Crystal; Case; Functional; Remark; Result
amorphous InGaZnO4 with a low mass density of 5.53 g cm⁻³; O atom (bonded to 1 In, 2 Ga and 1 Zn at 1.83 to 2.24 Å), quenched, defect-free, sample ID 2; r²SCAN with semicore states; "such values missed their lab check; a learned potential made the glass"; C_Q (e²qQ/h) of ¹⁷O -3.13 MHz
amorphous In-Ga-Zn-O (In:Ga:Zn = 1:3:2); "O atom (bonded to 1 In, 1 Ga and 1 Zn; 2.51 Å from the defect) at an O vacancy holding two H (charge 0; as two H on metals; the missing O was bonded to 2 In and 1 Ga; nearest metals In at 1.8 Å, Ga at 1.8 Å, In at 2.3 Å, Ga at 3.1 Å and Ga at 3.2 Å)"; LAK on r²SCAN geometries; "such values missed their lab check; a learned potential made the glass"; C_Q (e²qQ/h) of ¹⁷O 4.34 MHz
amorphous In-Ga-Zn-O (In:Ga:Zn = 1:3:6); "O atom (bonded to 2 In and 1 Ga; to 2 In, 1 Ga and 1 Zn without the defect; 3.76 Å from the defect) at interstitial H (charge -1; as a hydroxyl; nearest metals Ga at 2.4 Å, Zn at 2.6 Å, In at 2.7 Å, In at 2.7 Å and Zn at 3.0 Å)"; HSE06 on r²SCAN geometries; "such values missed their lab check; a learned potential made the glass; metals trap two of the electrons, and in HSE06 such forms are almost never as stable as charge +1"; C_Q (e²qQ/h) of ¹⁷O 5.51 MHz
amorphous In-Zn-O with In:Zn = 1:1; "O atom (of a hydroxyl; neighbours In at 2.27 Å (which has 6 O), In at 2.31 Å (5 O), In at 2.41 Å (5 O); H at 0.979 Å; 0.98 Å from the defect) at interstitial H (charge -1; as a hydroxyl; nearest metals In at 2.6 Å, In at 2.7 Å, In at 2.7 Å, Zn at 2.9 Å and Zn at 3.1 Å)"; HSE06 on r²SCAN geometries; "such values missed their lab check; a learned potential made the glass; metals trap two of the electrons, and in HSE06 such forms are almost never as stable as charge +1; includes a lasting rearrangement of the glass"; "C_Q (e²qQ/h) of ¹⁷O -5.39 MHz; EFG asymmetry parameter η 0.49"